Computed values

At the r2SCAN on r2SCAN+rVV10 geometries level, a free-standing (0001) film of 7 cation layers cut from wurtzite (P63mc) ZnO (2×2 cell, with 2 × (OH⁻ added on the positive face and H⁺ added on the negative face), doped with 1 Ga for Zn and 1 N for O per 36 Å² cell, dopants in the outermost cation layer at the polarization's positive face) (remark: the same calculation in r2SCAN+rVV10 missed its lab check) shows a segregation energy from the film's middle (negative if favorable) of -0.346 eV per Ga. At the r2SCAN+rVV10 level, a free-standing (001) film of 6 cation layers cut from monoclinic (P21/c) ZrO2 (2×1 cell, bare, doped with 2 Ga for Zr and 1 O vacancy per 54 Å² cell, dopants in the outermost cation layer) (remark: this method missed its lab check; the doped film is only metastable with the dopants in the middle) shows a segregation energy from the film's middle (negative if favorable) of -0.954 eV per Ga. According to PBEsol on r2SCAN+rVV10 geometries, an isolated slab with 6 metal-atom layers built from bulk P42/nmc Hf₀.₅Zr₀.₅O₂ in the (101) orientation (indexed on a 3.6 × 3.6 × 5.2 Å cell, Hf and Zr in alternate planes, bare, doped with 2 Ga for Hf and 1 O vacancy per 45 Å² cell, dopants in the outermost cation layer) (remark: the same calculation in r2SCAN+rVV10 missed its lab check; the doped film is only metastable; the doped film is only metastable with the dopants in the middle) has a segregation energy from the film's middle (negative if favorable) of -0.553 eV per Ga. According to one-shot HSE06 on r2SCAN+rVV10 orbitals and geometries, an unsupported (0001) nanosheet of 7 cation layers taken from the wurtzite polymorph of AlN (P6_3mc) (2×2 cell, with 3 × (OH⁻ added on the positive face and H⁺ added on the negative face), doped with 1 Ga for Al per 33 Å² cell, dopants in the outermost cation layer at the polarization's negative face) (remark: the same calculation in r2SCAN+rVV10 missed its lab check) has a segregation energy from the film's middle (negative if favorable) of -0.076 eV per Ga.